When HfZr3O8 in Amm2 (-0.5% biaxial strain in the (010) plane) is calculated with HSE06@PBE, the theoretical bandgap energy is 6.15 eV.
When In2GaAlO6 in P-6m2 (-0.5% biaxial strain in the (0001) plane) is calculated with HSE06@PBE, the theoretical bandgap energy is 3.49 eV.